DFT results

## Bi2AsS2 in C2/m
HSE06 results
computed band-gap energy: 0.6 eV

## KP₇ in No. 11
HSE06 with spin-orbit coupling results
computed band-gap energy: 2.1 eV

## AcTaO4 in P21/c
HSE06 results
computed band-gap energy: 5.1 eV

## PbZnGeO₄ in No. 9
HSE06 results
computed band-gap energy: 4.8 eV

## sodium hexafluoroarsenate (NaAsF₆) in No. 146
r2SCAN results
computed band-gap energy: 6.5 eV

## potassium cyanamide (K₂CN₂) in No. 36
r2SCAN results
computed band-gap energy: 3.4 eV

## CsKSnF₄ in No. 62
an optimally tuned hybrid with spin-orbit coupling results
computed band-gap energy: 3.8 eV

## ZnIn₂I₄ in No. 4
HSE06 results
computed band-gap energy: 2.8 eV

## Tl2SbF5 in P4mm
G0W0 with spin-orbit coupling results
computed band-gap energy: 6.1 eV

## Li₂Hg₂Te₃ in No. 44
HSE06 results
computed band-gap energy: 1.2 eV

## K2Y2As2O in I4/mmm
HSE06 results
computed band-gap energy: 0.5 eV

## ferroelectric LiNbO3 in R3c
r2SCAN+rVV10 results
computed band-gap energy: 4.0 eV
experiment: band gap 4.0 eV (trigonal)